Calculated properties

* Ti2Cu7 [Fmmm]: optB86b-vdW density of electronic states g(E) within roughly 0.2 eV on either side of the Fermi level 0.685 states/eV per atom
* W2Mo3 [C2/m]: DFT-LDA density of electronic states g(E) within roughly 0.2 eV on either side of the Fermi level 0.547 states/eV per atom
* Ta3Co5 [Cmmm]: r²SCAN density of electronic states g(E) within roughly 0.2 eV on either side of the Fermi level 0.869 states/eV per atom
* LaCu3Al2 [P6/mmm], lattice parameters set to LaAg3Al2 values: GGA-PBEsol density of electronic states g(E) within roughly 0.2 eV on either side of the Fermi level 0.545 states/eV per atom
* Zr3Se2 [I4/mmm], pressure: 3 GPa: r²SCAN+D3(BJ)-ATM density of electronic states g(E) within roughly 0.2 eV on either side of the Fermi level 0.341 states/eV per atom
* SrAgAl3Ga3 [P4mm]: optB88-vdW (remark: doubtful) density of electronic states g(E) within roughly 0.2 eV on either side of the Fermi level 0.236 states/eV per atom
* Hf2Ta3N4 [P-3m1]: r²SCAN-L density of electronic states g(E) within roughly 0.2 eV on either side of the Fermi level 0.311 states/eV per atom
* Sr2Ag2MnO2Se2 [I4/mmm]: DFT-LDA density of electronic states g(E) within roughly 0.2 eV on either side of the Fermi level 0.292 states/eV per atom, spin polarization near the Fermi level -66.73 %, maximum atom-resolved spin moment 3.873 μB
* IrCo5Pt2 [Amm2]: r²SCAN+rVV10 density of electronic states g(E) within roughly 0.2 eV on either side of the Fermi level 0.523 states/eV per atom, spin polarization near the Fermi level -34.41 %, maximum atom-resolved spin moment 2.107 μB
* NaCl-type cadmium selenide: rev-vdW-DF2 density of electronic states g(E) within roughly 0.2 eV on either side of the Fermi level 0.346 states/eV per atom, avg. Fermi velocity vF 3.903 10⁵ m/s, Hill shear modulus 29.43 GPa, Hill-averaged Young's modulus 76.82 GPa, energy relative to the NiAs-type phase -33.44 meV atom⁻¹, Poisson's ratio from the Hill-averaged bulk and shear moduli 0.305 [measured: CdSe (P63mc): shear modulus 15.3 GPa, Young's modulus 50 GPa, Poisson's ratio 0.37]
* BaAgCuBi2 [P4/nmm], lattice parameters set to BaAgCuSb2 values: HSE density of electronic states g(E) within roughly 0.2 eV on either side of the Fermi level 0.284 states/eV per atom
* PbGeAs2 [P-4m2]: PBEsol+D3 density of electronic states g(E) within roughly 0.2 eV on either side of the Fermi level 0.509 states/eV per atom, avg. Fermi velocity vF 5.391 10⁵ m/s
* D03 Cu3Al, (110) plane strained biaxially by -1.5%: WC density of electronic states g(E) within roughly 0.2 eV on either side of the Fermi level 0.263 states/eV per atom, avg. Fermi velocity vF 11.77 10⁵ m/s, energy relative to the unstrained structure 5.423 meV atom⁻¹, half-trace of the in-plane stress tensor (compression negative) -5.156 GPa
* CrFeIr2 [Pmmm], biaxially strained by +3% in the (001) plane, cell otherwise fixed: DFT-LDA density of electronic states g(E) within roughly 0.2 eV on either side of the Fermi level 1.135 states/eV per atom, avg. Fermi velocity vF 3.258 10⁵ m/s, spin polarization near the Fermi level 4.72 %, maximum atom-resolved spin moment 2.105 μB, magnetocrystalline anisotropy energy (positive for an easy axis) -0.269 meV atom⁻¹, K_MCA (> 0 for an easy axis) -3.303 MJ/m³
* TiCdMg2 [P4/mmm]: DFT-LDA density of electronic states g(E) within roughly 0.2 eV on either side of the Fermi level 0.929 states/eV per atom, avg. Fermi velocity vF 3.105 10⁵ m/s
* blue gold (AuIn2), (110) plane strained biaxially by +1.5%: WC density of electronic states g(E) within roughly 0.2 eV on either side of the Fermi level 0.344 states/eV per atom, avg. Fermi velocity vF 11.62 10⁵ m/s